Computed values

We ran r²SCAN on the (010) surface of Y3Ta3OsIr4PtSb6 [Pmm2] (remark: may be polar) and found that its surface energy is 1.30 J/m2.
We ran r²SCAN on a (110)-oriented monoclinic ZnGa2SnN4 surface [Pc, no. 7] (remark: may be polar) and found that its surface energy is 1.70 J/m2.
When a (102)-oriented tetragonal In16O17 surface [I-4m2, no. 119] is calculated with r²SCAN (remark: may be polar), the surface energy is 0.77 J/m2.
When a (10-17)-oriented rhombohedral CaGe(BO3)2 surface [R-3, no. 148] is calculated with r²SCAN, the surface energy is 0.99 J/m2.